Simulation summary

We ran HISS on CoMn8 in #139 (remark: not the ground state; doubtful) and found that its DOS within ~0.2 eV of EF is 0.567 states/eV per atom.